When Se replacing Br (Se_Br) (5-fold site) in Li2MnBr4 (Cmmm) (1 of 16 replaced) is calculated with PBEsol+DMFT, the largest long-lived d-shell local moment in the paramagnetic state is 4.867 μ_B and the largest unscreened (instantaneous) d-shell local moment is 4.880 μ_B.